Calculated properties

Si–N bond cleavage by aqueous HF2⁻ in the silicon nitride cluster model Si(NH2)2(OH)-NH2, 3 added explicit waters, c(etchant) = 1 mol/L, along the associative path; ωB97M-V/SMD//B3LYP-D4 (remark: this method missed its lab check; ωB97M-V's Si-N barriers are far below those from measured etch rates); overall free-energy barrier ΔG‡ (25 °C, largest climb from the reactants or any earlier minimum) 33.9 kJ/mol; log10 of the pseudo-first-order Eyring rate constant per bond in s⁻¹ at 25 °C and 1 mol/L etchant 6.9; dilute-limit log k at 25 °C (k = second-order Eyring rate constant per bond in M⁻¹ s⁻¹) 6.9